crystal, case, theory, remark, electron energy at the peak of the ionization cross section [eV]
gaseous P(NCO)3, name: tris(isocyanato)phosphine, binary-encounter-Bethe (BEB) theory on G0W0 levels//ωB97X-D3(BJ), not checked against measurements, 89
gaseous Zn(OiPr)2, name: diisopropoxozinc, binary-encounter-Bethe (BEB) theory on G0W0 levels//ωB97X-D3(BJ), not checked against measurements, 83
gaseous SiHClI, name: chloroiodosilyl radical, binary-encounter-Bethe (BEB) theory on G0W0 levels//ωB97X-D3(BJ), not checked against measurements, 58
gaseous SbH2(SH), name: dihydrido(sulfanyl)antimony, binary-encounter-Bethe (BEB) theory on G0W0 levels//ωB97X-D3(BJ), not checked against measurements, 56
gaseous InMe3(NCMe), name: (acetonitrile)trimethylindium, binary-encounter-Bethe (BEB) theory on G0W0 levels//ωB97X-D3(BJ), not checked against measurements, 72
gaseous SiMe2(OEt), name: ethoxodimethylsilicon, binary-encounter-Bethe (BEB) theory on G0W0 levels//ωB97X-D3(BJ), not checked against measurements, 72
gaseous P(CF3)3, name: tris(trifluoromethyl)phosphine, binary-encounter-Bethe (BEB) theory on G0W0 levels//ωB97X-D3(BJ), not checked against measurements, 113
gaseous SbH2Et, name: ethyldihydridoantimony, binary-encounter-Bethe (BEB) theory on G0W0 levels//ωB97X-D3(BJ), not checked against measurements, 62
gaseous GeMe2(vinyl), name: dimethyl(vinyl)germanium, binary-encounter-Bethe (BEB) theory on G0W0 levels//ωB97X-D3(BJ), not checked against measurements, 66
gaseous MeOH, name: methanol, binary-encounter-Bethe (BEB) theory on G0W0 levels//ωB97X-D3(BJ), not checked against measurements, 84
gaseous SbCl2(NiPr2), name: dichloro(diisopropylamido)antimony, binary-encounter-Bethe (BEB) theory on G0W0 levels//ωB97X-D3(BJ), not checked against measurements, 70
gaseous GeBr3, name: tribromogermyl radical, binary-encounter-Bethe (BEB) theory on G0W0 levels//ωB97X-D3(BJ), not checked against measurements, 59
gaseous SnH3(tBu), name: (tert-butyl)trihydridotin, binary-encounter-Bethe (BEB) theory on G0W0 levels//ωB97X-D3(BJ), not checked against measurements, 66
gaseous InMe2(NSi2H6), name: (disilylamido)dimethylindium, binary-encounter-Bethe (BEB) theory on G0W0 levels//ωB97X-D3(BJ), not checked against measurements, 68
gaseous Mg(iPr)2, name: diisopropylmagnesium, binary-encounter-Bethe (BEB) theory on G0W0 levels//ωB97X-D3(BJ), not checked against measurements, 66
gaseous GaCl3(CO), name: carbonyltrichlorogallium, binary-encounter-Bethe (BEB) theory on G0W0 levels//ωB97X-D3(BJ), not checked against measurements, 76